First-principles data

Crystal; Space group; Functional; Remark; Enthalpy of mixing ΔH_mix from the Fm-3m end members LaN and LaAs [meV/atom]
La4AsN3; Pm-3m; MACE-MPA-0 (machine-learned potential); doubtful: the cell and its end members may not have kept one structure; 306.3